DFT results

r²SCAN run on ThTe2I2, sheet (remark: without LO-TO splitting) finished: highest zone-center phonon = 210 cm⁻¹
r²SCAN run on TiZr2HfSe8 (space group No. 111) (remark: doubtful) finished: hole mass (harmonic mean over directions) = 0.291 m_e
GGA-PBE run on Co2InSb (space group No. 187) finished: magnetic moment = 0.41 μB per atom
vdW-DF-cx run on elpasolite LaLiCs2Cl6 (space group No. 225), shear strain of +2.25% between the [001] and [110] directions finished: energy relative to the unstrained cell = 0.536 meV/atom, shear stress = 0.250 GPa
GGA-PBEsol run on cubic BaTiO3 (space group Pm-3m) finished: electron effective mass = 0.57 electron masses; vs experiment: BaTiO3 (P4mm): electron mass 6.5 m_e
GGA-PBE run on In2O2Te (space group No. 139) finished: formation energy = -0.86 eV per atom
GGA-PBE run on ZnCdMg2O4 (space group No. 123) finished: formation energy = -1.83 eV per atom
GGA-PBE run on GeSc2Te4 (space group No. 119) finished: formation energy = -0.81 eV per atom
r²SCAN run on ordered Mg0.5Zn0.5Se (space group No. 156) finished: hole mass (harmonic mean over directions) = 0.410 m_e
r²SCAN run on BeVCrO4 (space group P21/c) finished: largest spin moment on one atom = 2.880 μB
GGA-PBE run on NbScBa2O6 (space group No. 225), with the lattice vectors of Ba2YNbO6 finished: lowest optical phonon at the zone centre (negative if imaginary) = -71.03 cm⁻¹, mean electronic relative permittivity = 5.204, long-wavelength refractive index (mean over directions) = 2.281, birefringence (extraordinary less ordinary index) = 0.000
GGA-PBEsol run on BiNbLi2O6 (space group No. 148), ε_[0001] = -0.75%, uniaxial finished: theoretical band gap = 1.48 eV